DFT results

At the PBEsol on HSE06 geometries level, a Ga_Hf-Sc_Hf pair in ordered Hf0.5Zr0.5O2 (space group Pc) (polar orthorhombic phase, Hf and Zr in alternate (001) planes, charge -1, spin 1/2, about C1 symmetry, nucleus: Zr with 7 O at 2.02 to 2.34 Å, 2.34 Å from the atom with the most spin) (remark: this charge is never the stable one; the isotropic part lacks core polarization) shows an axial hyperfine parameter b of ⁹¹Zr (defined by A∥ = a + 2b) of -0.55 MHz.
At the r2SCAN on HSE06 geometries level, a Cl_O-V_O pair in baddeleyite (zirconium oxide) (charge +2, spin 1/2, on the O site with 3 Zr at a mean 2.09 Å and the O site with 3 Zr at a mean 2.09 Å, about C1 symmetry, nucleus: Zr with 6 O at 2.03 to 2.28 Å, 3.48 Å from the atom with the most spin) (remark: hardly checked against measurements for such a metal; the orbital term is left out, and may be large; the isotropic part lacks core polarization; in a test radical the isotropic part was over 25% off the all-electron value) shows an axial hyperfine parameter b of ⁹¹Zr (defined by A∥ = a + 2b) of -10.5 MHz.
According to HSE06 hybrid DFT, a V_O-H_i pair in zircon (ZrSiO4) (charge -2, spin 1/2, about C1 symmetry, nucleus: Zr with 1 H at 1.87 Å and 6 O at 2.23 to 2.66 Å, with the most spin) (remark: hardly checked against measurements for such a metal; the orbital term is left out, and may be large; the isotropic part lacks core polarization) has an axial hyperfine parameter b of ⁹¹Zr (defined by A∥ = a + 2b) of 12.7 MHz.